First-principles data

When BaPtIn4 (Cmcm, orthorhombic) is calculated with DFT (r2SCAN), the magnetic moment is 0.00 Bohr magnetons per atom.
When BaLaGaO4 (Pnma, orthorhombic) is calculated with HSEsol, the magnetic moment is 0.00 Bohr magnetons per atom.
We ran DFT (r2SCAN) on RbK4NaO3 (P4/nmm, tetragonal) and found that its magnetic moment is 0.00 Bohr magnetons per atom.
When CaCu3Co4O12 (Im-3, cubic) is calculated with DFT (r2SCAN), the magnetic moment is 0.05 Bohr magnetons per atom.
We ran DFT (r2SCAN) on cesium lithium sulfate (CsLiSO4) (F-43m, cubic) and found that its magnetic moment is 0.00 Bohr magnetons per atom.
We ran DFT (r2SCAN) on ScVW2B6 (Amm2, orthorhombic) and found that its magnetic moment is 0.00 Bohr magnetons per atom.
When CsTaSe3 (P63mc) is calculated with DFT (PBE), the magnetic moment is 0.00 Bohr magnetons per atom.
We ran r2SCAN+rVV10 on Mg3BrCl5 (P6_3cm, hexagonal) and found that its magnetic moment is 0.00 Bohr magnetons per atom.
We ran DFT (PBE) on IrSiO4 (P-42_1m, tetragonal) and found that its magnetic moment is 0.00 Bohr magnetons per atom.
When Cs2NiPdF6 (P-3m1, trigonal) is calculated with r2SCAN+U, the magnetic moment is 0.00 Bohr magnetons per atom.
We ran r2SCAN+rVV10 on Cs4BiSbCl12 (R3m, rhombohedral) and found that its magnetic moment is 0.00 Bohr magnetons per atom.
When FeB-type hafnium monosilicide is calculated with DFT (PBE), the magnetic moment is 0.00 Bohr magnetons per atom.
We ran r2SCAN+U+rVV10 on MnFe2O2F4 (Pbcn) and found that its magnetic moment is 0.00 Bohr magnetons per atom.
When Mn2RuPt (I4/mmm, tetragonal) is calculated with DFT (r2SCAN), the magnetic moment is 0.00 Bohr magnetons per atom.
We ran DFT (r2SCAN) on alpha-Eu2GeS4 and found that its magnetic moment is 2.00 Bohr magnetons per atom.
We ran r2SCAN+rVV10 on Yb2InBr5 (I4/mcm, tetragonal) and found that its magnetic moment is 0.00 Bohr magnetons per atom.
We ran DFT (PBE) on Co2MnS4 (Fd-3m, cubic) and found that its magnetic moment is 0.00 Bohr magnetons per atom.
When Na3Fe2O5 (P2_1, monoclinic) is calculated with r2SCAN+U, the magnetic moment is 0.00 Bohr magnetons per atom.
When MnFeCo4Si2 (P4/mmm, tetragonal) is calculated with DFT (PBE), the magnetic moment is 1.36 Bohr magnetons per atom. When Co2Fe0.5Mn0.5Si (alloy, Heusler, Fm-3m) is measured, the saturation moment per atom is 1.38 μB (epitaxial film, low temperature, SQUID magnetometry).
When NaCuSe (P4/nmm, tetragonal) is calculated with optB86b-vdW, the magnetic moment is 0.00 Bohr magnetons per atom.
We ran DFT (PBE) on CsFe2O3(OH) (P2_1, monoclinic) and found that its magnetic moment is 0.00 Bohr magnetons per atom.
We ran DFT (PBE) on Hf3GeO8 (I-42m, tetragonal) and found that its magnetic moment is 0.00 Bohr magnetons per atom.
When MgHfO3 (R-3) is calculated with DFT (r2SCAN), the magnetic moment is 0.00 Bohr magnetons per atom.
When Pb(OH)3 (R3, rhombohedral) is calculated with DFT (r2SCAN), the magnetic moment is 0.00 Bohr magnetons per atom.